Calculated properties

crystal, space group, case, functional, remark, result
reaction TaCp(CO)4* → Ta(cyclo[CCHCHCHCH])(CO)4* + H* on N-terminated ε-TaN(10-11), -, -, optB88-vdW//rev-vdW-DF2, "this method puts whole depositions too far uphill; an adsorbate's ring lies on the surface, and has nearly left its metal", ΔE_r (each adsorbed species calculated separately) -1.33 eV
cubic Pd, #225, "sheared along [-1-12] on (111), cell otherwise free to relax", PBEsol, past the first instability in r2SCAN, true stress in shear at 10.5% strain 4.62 GPa; true stress in shear at 14% strain 6.15 GPa; true stress in shear at 17.5% strain 7.34 GPa; true stress in shear at 21% strain 8.08 GPa; true stress in shear at 24.5% strain 8.36 GPa; true stress in shear at 28% strain 8.37 GPa
"(-111) surface of monoclinic HfO2, hydroxylated with 2.3 terminal and 2.3 bridging OH per nm²", -, "reaction O-H* + SiBr4 → O-SiBr3* + HBr (first ligand exchange), calculated in a cell of 1.31 square nanometers", r2SCAN+rVV10, -, vibrational zero-point contribution to the energy barrier from the adsorbed state -0.03 eV; zero-point correction to E_TS − E(separated reactants) 0.00 eV; zero-point vibrational energy (ZPVE) correction to the adsorption energy prior to reaction 0.03 eV
"fluorinated monoclinic HfO2(-111), with 18.3 F per nm²", -, "reaction Hf(NMe2)* + F* + Ga(NMe2)3(g) → Hf(NMe2)2* + GaF(NMe2)2(g) at a top Hf atom (originally bonded to 6 F; already out on the surface, 6.3 Å from its lattice site), in a rebuilt form of the surface, 1.31 nm² cell", ωB97M-V//r2SCAN+rVV10, "not checked against measurements; includes a rearrangement of the surface; the surface has many rebuilt forms, and lower ones may exist; the surface is metastable, as it has a lower form", reaction energy of ligand uptake 0.30 eV
"beryllium and titanium co-doped GaN, hexagonal BN-like polymorph with planarity enforced, 4.17% and 4.17% of cation sites respectively", -, "fully relaxed, single Ga44Be2Ti2N48 SQS", r2SCAN+rVV10, -, effective coordination number of Ga 3.5; mean bond length at Ga sites 1.933 Å; effective coordination number of Be 3.0; mean bond length at Be sites 1.738 Å; effective coordination number of Ti 3.8; mean bond length at Ti sites 1.940 Å
the reaction SiBrN(CH3)2* → N(CH3)2* + SiBr* on Mo/Si-terminated tetragonal MoSi2(110), -, -, harmonic transition-state theory on optB88-vdW//rev-vdW-DF2, the same calculation in rev-vdW-DF2 missed its lab check on barriers, "log10(k_f/s⁻¹) at 200 °C 4.5; log10(k_f/s⁻¹) at 300 °C 6.0; log10(k_f/s⁻¹) at 400 °C 7.2; log10 of the reverse rate constant in s⁻¹ at 300 °C, per site at unit coverages 6.3"
"a-Si2N2O slab carrying 1.7 NH2, 3.4 OH and 3.4 NH per nm² of surface", -, "etch step (*NH)2(*O)SiF + HF(g) + H2O(g) → (*NH)(*O)SiF2 + *NH2 + H2O(g) (HF breaking the Si-N back bond, with H2O as the proton's relay), Si site with initial bond lengths Si–F 1.59 Å, Si–O 1.64 Å, Si–N 1.69 and 1.71 Å, 1.71 Å bond cleaved, 1.18 nm² cell", r2SCAN+rVV10, "a proton is already shared or passed in the adsorbed state; one patch of a glass that a learned potential made; one site of one small amorphous model; the surface is metastable, as it has a lower form", zero-point energy term ΔZPE in the reaction barrier from the adsorbed state 0.02 eV; ΔZPE for co-adsorption of both molecules prior to reaction 0.16 eV
clean (0001) surface of ruthenium, -, "surface Ru atom (bonded to 9 Ru, and to N of the adsorbate; 0.1 Å above the adsorbate-free surface's top heavy atom; one of 4 alike) beside intact adsorbed W(NtBu)2(NMe2)2, surface concentration Γ = 0.63 nm⁻²", r2SCAN ΔSCF on r2SCAN+rVV10 geometries, "its lab check passed, but had no case like this; partly dissociated, with a bond stretched by over 18%; at best metastable, as a reacted form is lower", "binding energy of the Ru 3d5/2 photoemission line (zero at the Fermi level, calibrated using one measured line) 279.76 eV; Ru 3d5/2 BE shift from the substrate signal -0.23 eV; Ru 3d5/2 initial-state shift vs. the substrate line -0.16 eV; final-state contribution to the Ru 3d5/2 core-level shift relative to the substrate peak -0.07 eV"